First-principles data

Within SevenNet-l3i5+D3(BJ) (machine-learned potential), monoclinic BiInSTe2 (space group Cm, #8) is found to have a volume of 28 Å³ per atom.
Within PET-OMat-S (machine-learned potential), neutral Va_Ge (next to 6 Pd and 3 Ti) in trigonal titanium palladium germanide (TiPdGe) (space group P31m, #157) (relative to the pure elements, supercell of 27 atoms) is found to have a formation energy of 1.2 eV.
O_N (site 3 of 4) in tetragonal zirconium niobium nitride (Zr3NbN4) (space group I4/mmm, #139) (12.5% O-doped) was studied in DFT-PBE, where its density of states within about 0.4 eV of the Fermi level equals 0.405 states/eV per atom.
3C-Ag was studied in DFT-PBE, where its bulk modulus equals 92 GPa. Measurements on it find a bulk modulus of 103.6 GPa.